According to r²SCAN with HSE06 band edges, Cl on O's site in pseudowollastonite (CaSiO3) (C2/c) (site 8f at 0.15 0.15 0.19) has a transition level above valence band (+1/-1) of 4.72 eV and a transition level below conduction band (+1/-1) of 1.81 eV.